{"compound": "sulfur impurity at the CSL Σ5 (310)[001] symmetric tilt boundary in fcc silver", "system": "one solute per 1.07 nm² of GB, occupying the Ag site that is most compressed", "method": "r2SCAN", "remark": "this method missed its lab check", "E_seg relative to a substitutional site in bulk Ag (negative if bound) [eV]": 0.11}